First-principles data

NaWSbO₆ (Imma) was studied in r2SCAN, where its formation enthalpy equals -2.0 eV atom⁻¹.
Within r2SCAN, La₆GaAl₂ (Immm) is found to have a Bader partial charge averaged over La sites of 0.77 e, a Bader partial charge averaged over Ga sites of -1.83 e and a Bader partial charge averaged over Al sites of -1.38 e.